Task: estimate the DFT-PBEsol result for GaBP2 [P3m1].
Answer: V/N 15.5 Å³/atom